1. SnGe2SiO8 [Cmmm], -0.8% uniaxial strain along [010]: LDA harmonic mean of the directional hole effective masses 1.359 m_e